Formula; Symmetry; Case; Functional; Remark; Result
Ir(111) (clean surface); -; "surface Ir atom (bonded to 9 Ir, and to F of the adsorbate; level with the adsorbate-free surface's top heavy atom; one of 2 alike) beside intact adsorbed TaF5, adsorption density 0.98 nm⁻²"; r2SCAN on r2SCAN+rVV10 geometries; -; "Bader charge on Ir in the ground state 0.14 e; Bader charge of Ir with the core hole (hole charge included) -0.02 e"
N2H4(ads) → NH2NH(ads) + H(ads) on Mo(321) at an I precoverage of 6.3 nm⁻²; -; 1.11 nm² surface supercell; harmonic transition-state theory on RPBE//rev-vdW-DF2; "the barrier may be too high, as the path starts above the reactants' lowest state; any barrier to entering the layer is left out"; log10 of the reactive uptake coefficient at 300 °C, excluding site blocking by the layer -7.1
wurtzite AlN; P63mc; Y on Al's site next to interstitial H, charge +1, Cs symmetry, local vibrational mode: the highest of 4, mainly a stretch of N-H; r2SCAN; -; "1D anharmonic fundamental frequency along this mode 3184 cm⁻¹; first overtone ν02 (anharmonic) 6197 cm⁻¹; anharmonic fundamental wavenumber with deuterium substituted for hydrogen 2357 cm⁻¹; anharmonic H/D frequency ratio 1.351; relative anharmonic shift from the harmonic wavenumber -4.9 %"
m-hafnium(IV) oxide; -; substitutional strontium impurity at the hafnium site complexed with the lithium interstitial, M_tot = 0 μ_B at q = +1, M_tot = 1 μ_B at q = 0; HISS; "one charge is never the lowest (negative U); the carrier changes its orbital on the way; one vibration describes it poorly; from an extrapolated curve; such barriers missed their lab check, and real ones can be far lower"; "classical thermal barrier for electron capture from the 1D configuration-coordinate model, starting charge state +1 0.01 eV; electron capture barrier from Marcus theory (initial charge state +1) 0.03 eV"